{"compound": "monoclinic (P21/c) Hf0.5Zr0.5O2 with Gd on 6.25% of cation sites and F on 3.12% of anion sites", "system": "zero external stress, random alloy modelled by one Hf15Zr15Gd2O62F2 SQS", "method": "r2SCAN+rVV10", "mass density [g/cc]": 7.953, "effective IR-active phonon frequency [cm⁻¹]": 341}
{"compound": "polar orthorhombic (Pca21) ZrO2 with Ga on 12.5% of the cation sites and Ta on 12.5% of the cation sites", "system": "stress-free, one quasi-random Zr24Ga4Ta4O64 cell", "method": "r2SCAN+rVV10", "mass density [g/cc]": 6.562, "effective IR-active phonon frequency [cm⁻¹]": 256}
{"compound": "a-Rh65O35", "system": "quenched from the melt", "method": "DFT (PBEsol)", "remark": "a learned potential made the glass", "mass density [g/cc]": 9.77}
{"compound": "Ta (tantalum)", "space_group": "Im-3m, No. 229", "system": "Si randomly substituted for Ta, concentration of 12.0 per 100 host sites", "method": "DFT (PBEsol)", "ρ [g/cc]": 15.8, "volumetric strain with respect to the ideal crystal with an equal number of sites (error bar of at least 0.5 percentage points) [%]": -2.8}